First-principles data

We ran PBEsol on monoclinic silver magnesium aluminum telluride (AgMgAlTe3) (Cm, monoclinic) and found that its formation energy is -0.45 eV per atom.

We ran GW (G0W0 from r2SCAN) on orthorhombic Ga4AlSb3As2 (Imm2, orthorhombic) and found that its computed band gap is 1.10 eV.

We ran rev-vdW-DF2 on orthorhombic lanthanum yttrium scandium antimonide (LaYSc2Sb2) (Imma, orthorhombic) and found that its density of states within about 0.4 eV of the Fermi level is 1.061 states/eV per atom.

When Sc2AlN3 (Immm) (at 10 GPa) is calculated with PBEsol, the volume is 9.9 Å³ per atom.

When half-Heusler TiIrAs (F-43m) (-1% biaxial strain in the (001) plane) is calculated with vdW-DF-C09, the volume is 17.0 Å³ per atom.

When Sb2Al3As5 (I-4m2) (at 3 GPa) is calculated with GAM, the density of states within about 0.2 eV of the Fermi level is 0.198 states/eV per atom.

When L12 TaIr3 (Pm-3m, cubic) (under 6 GPa) is calculated with rSCAN, the density of states within about 0.2 eV of the Fermi level is 0.310 states/eV per atom and the mean Fermi velocity is 6.755 10⁵ m/s.

We ran LDA (VWN) on cubic sodium sulphide and found that its computed band gap is 2.30 eV.

We ran r2SCAN on Be5STe4 (R3m) (-1% biaxial strain in the (10-10) plane) and found that its lowest optical phonon at the zone centre (negative if imaginary) is 50.30 cm⁻¹.

When rhombohedral strontium dithionate (R3, rhombohedral) is calculated with HSE06+D3, the computed band gap is 7.05 eV.

When monoclinic HgIn2Te3Se (Cm, monoclinic) is calculated with PET-OMAD-S (machine-learned potential), the formation energy is -0.30 eV per atom.

When monoclinic barium yttrium gold sulfide (Ba2YAu5S6) (C2/m, monoclinic) (same cell size and shape as Ba2YAg5S6) is calculated with r2SCAN (remark: doubtful), the mean electronic relative permittivity is 8.445 and the long-wavelength refractive index (mean over directions) is 2.906.

We ran SevenNet-l3i5 (machine-learned potential) on trigonal scandium indium oxide (Sc3InO6) (P-3m1, trigonal) and found that its bulk modulus is 149 GPa.

We ran BEEF-vdW on Zr3CoNi2Ga3 (P-62m) (on the lattice of Zr3CoNi2Al3) and found that its density of states within about 0.2 eV of the Fermi level is 0.731 states/eV per atom.

We ran PBEsol+DMFT on TiRhCu2 (I4/mmm) and found that its largest lasting moment of a d shell in the paramagnet is 0.080 μB, its largest instantaneous moment of a d shell is 1.604 μB and its mass enhancement of the quasiparticles is 1.095.

When tetragonal rubidium silver bromide (RbAgBr2) (P4/nmm, tetragonal) is calculated with r2SCAN+D3(BJ)-ATM, the electron effective mass is 0.30 electron masses.